First-principles data

Compound; Space group; Case; Functional; Remark; Result
O1-NiO2; P-3m1; +1.6% uniaxial strain along [1-100]; rVV10; "doubtful: it relaxed to a cell whose proportions differ from the given one's by over 8%; without LO-TO splitting"; highest optical phonon frequency at Γ 607 cm-1
K3 P1; P6_3/mmc, #194; biaxial ε∥ = +3.6%, (0001) plane; vdW-DF-cx; -; "strain energy 10.51 meV/atom; avg. in-plane stress (+ = tension) 1.252 GPa"
zinc-blende AlSb; -; biaxial ε∥ = -1.2%, (001) plane; DFT-r2SCAN; -; "strain energy 2.399 meV/atom; avg. in-plane stress (+ = tension) -1.102 GPa"
GaAlBAs3; P3m1; at 10 GPa; r2SCAN+D3(BJ); -; average volume per atom 18 A^3/atom
Br1 Cs4 I1 O1; I4mm, #107; -; DFT (LDA); doubtful; hole conductivity effective mass (directional harmonic mean) 0.959 m_0
Mg2 S1 Se3 Zn2; Pmm2, #25; -; PET-MAD-S 1.6 (machine-learned potential); -; enthalpy of formation -1.2 eV atom⁻¹
Al4 Mo1 Ru5; P4/mmm, #123; -; DFT-PBEsol; -; average volume per atom 13 A^3/atom
Al2 Zr1; P6/mmm, #191; -4.5% strain applied along the [1-100] axis; DFT-r2SCAN; -; average strain perpendicular to the loading direction 1.237 %